Ir diffusing by the vacancy mechanism in TaN (#187) (Ta sublattice, paired with V_Ta, rich limits at the elemental references or the onset of spontaneous vacancy formation, other compounds not considered) was studied in PBEsol on r2SCAN geometries (remark: the same calculation in r2SCAN missed its lab check; may not be converged with the cell's size; diffusion in real samples may be far faster), where its diffusion activation energy at the equilibrium vacancy concentration under Ta-rich conditions equals 6.11 eV and its diffusion activation energy at the equilibrium vacancy concentration under N-rich conditions equals 3.44 eV.
Pt migration by the vacancy mechanism in Mo2C (Pbcn) (on Mo's site, paired with a vacancy of Mo, axes a < c < b, rich limits set by the pure elements or spontaneous vacancies, ignoring other compounds) was studied in optB86b-vdW on r2SCAN geometries (remark: the same calculation in r2SCAN missed its lab check; diffusion in real samples may be far faster), where its diffusion activation energy at the equilibrium vacancy concentration under Mo-rich conditions equals 5.07 eV and its diffusion activation energy at the equilibrium vacancy concentration under C-rich conditions equals 4.79 eV.
Within RPBE on r2SCAN geometries, Sb diffusing by the vacancy mechanism in Ru₂Al₃ (#139) (Sb on an Ru site next to an Ru vacancy, the lowest-energy complex having Sb shifted to Al's site, μ limits set by elemental references or spontaneous vacancies, other phases excluded) (remark: the same calculation in r2SCAN missed its lab check; an upper bound; diffusion in real samples may be far faster) is found to have a diffusion activation energy at the equilibrium vacancy concentration under Ru-rich conditions of 5.07 eV and a diffusion activation energy at the equilibrium vacancy concentration under Al-rich conditions of 3.39 eV.
Within r²SCAN, Cd diffusing by the vacancy mechanism in Mo (#229) (occupying the Mo lattice site, associated with a missing Mo atom) (remark: this method missed its lab check on differences between solutes) is found to have an intrinsic diffusion activation energy (equilibrium vacancies) of 4.04 eV and an activation energy of diffusion at a fixed vacancy concentration of 0.93 eV.